formula, system, functional, remark, result
Si dangling bond (backed by three O) near the interface of SiO2 on Si(001) under 1.5% biaxial tension, 3.6 Å into the amorphous SiO2 from interface 2, HSE06, one site in one model; one charge is only metastable; this method missed its lab check, mass-weighted displacement ΔQ between the charge states (+1/0) 3.3 amu^½ Å
interstitial Ca in amorphous SiO2, mean over cells' lowest sites, r2SCAN, not checked against measurements; a learned potential made the glass, transition level above valence band (+2/0) 3.87 eV
ZB AsGa, "As self-interstitial (As_{i}), charge 0, spin 1/2, about Cs symmetry, nucleus: Ga with 5 As at 2.44 to 2.72 Å, 2.72 Å from the atom with the most spin, mean of 2 alike", r²SCAN on HSE06 geometries, the isotropic part lacks core polarization; in a test radical the isotropic part was over 25% off the all-electron value, isotropic ⁶⁹Ga hyperfine coupling a -77.3 MHz; axial ⁶⁹Ga hyperfine coupling b (A∥ = a + 2b) -3.64 MHz
Ca-doped polar orthorhombic ZrO2 (Pca2₁) with Ca on 3.12% of cation sites and charge-compensating vacancies on 1.56% of O sites, "(001) film at -2% biaxial strain, one quasi-random Zr31CaO63 cell", LDA, not checked against measurements, mean static permittivity (at fixed strain) 23.8; static permittivity normal to the film (at fixed strain) 27.4; mean optical permittivity 5.43; static permittivity along the long axis a (at fixed strain) 19.9; static permittivity along b (at fixed strain) 24.2; static permittivity along the polar axis c (at fixed strain) 27.4